First-principles data

TaW2Ru (F-43m) | LDA | density of states within about 0.2 eV of the Fermi level: 0.720 states/eV per atom | mean Fermi velocity: 4.307 10⁵ m/s
Pt4Si3Ge (Pm) | r²SCAN+rVV10 | density of states within about 0.2 eV of the Fermi level: 0.218 states/eV per atom
AuAg2Zn (P4/mmm) | r²SCAN+SOC | density of states within about 0.2 eV of the Fermi level: 0.273 states/eV per atom | mean Fermi velocity: 11.17 10⁵ m/s
Hf2Sn (Cmmm), under biaxial strain of -1% in the (100) plane | r²SCAN+rVV10 | density of states within about 0.2 eV of the Fermi level: 0.584 states/eV per atom | energy relative to the unstrained cell: 1.876 meV/atom | mean in-plane stress, positive in tension: -1.421 GPa
TiMoSe3Te (P3m1) | rev-vdW-DF2 | density of states within about 0.2 eV of the Fermi level: 0.423 states/eV per atom | shear modulus (Hill average): 22.54 GPa | Young's modulus (Hill average): 57.59 GPa | elastic constant C11: 131.2 GPa | elastic constant C12: 40.30 GPa | elastic constant C13: 13.79 GPa
VGe2 (I4/mmm) | LDA (VWN) | density of states within about 0.2 eV of the Fermi level: 0.439 states/eV per atom | mean Fermi velocity: 4.758 10⁵ m/s
CsVS2 (C2/c), using the CsVSe2 cell parameters | r²SCAN | density of states within about 0.2 eV of the Fermi level: 0.365 states/eV per atom | spin polarisation near the Fermi level: 100 % | largest spin moment on one atom: 1.786 μB
γ-TiCu | r²SCAN | density of states within about 0.2 eV of the Fermi level: 0.581 states/eV per atom | mean Fermi velocity: 3.929 10⁵ m/s
Ta3W4Mo (Pmm2) | HSEsol | density of states within about 0.2 eV of the Fermi level: 0.640 states/eV per atom
ZnNi4AlP (P4/mmm) | vdW-DF3-opt1 | density of states within about 0.2 eV of the Fermi level: 0.666 states/eV per atom
ScZrRuCu (F-43m) | revTPSS | density of states within about 0.2 eV of the Fermi level: 0.658 states/eV per atom
Mg3ScS4 (Cmmm) | HSE | density of states within about 0.2 eV of the Fermi level: 0.238 states/eV per atom